{"formula": "In3Se2S", "sg": "P3m1", "case": "P substituting for Se (site 1 of 4), 1 in 12", "xc": "rVV10", "remark": "doubtful", "net spin moment of the cell [μB]": 0.333, "largest spin moment on one atom [μB]": 0.067}
{"formula": "cubic La2O3", "sg": "Ia-3", "case": "Eu substituting for La (site 1 of 2), 1 in 16", "xc": "r2SCAN+SOC", "net spin moment of the cell [μB]": 5.978, "largest spin moment on one atom [μB]": 5.890, "largest orbital moment on one atom, in size [μB]": 0.414}